r2SCAN predicts that rhombohedral BiSnP$_{2}$ (R$\bar{3}$m, #166) has a shortest Sn–P bond length of 2.79 Å and a shortest Bi–P bond length of 2.90 Å.